| Compound | System | Method | Remark | VDE of the anion [eV] |
|---|---|---|---|---|
| gaseous SeCl(SMe) | name: chloro(methanethiolato)selenium | B2GP-PLYP-D3(BJ)//ωB97X-D3(BJ) | not checked against measurements; spin-contaminated | 3.01 |
| gaseous tBu | name: tert-butyl radical | ωB97M-V//ωB97X-D3(BJ) | not checked against measurements; the ion is at best metastable | 0.33 |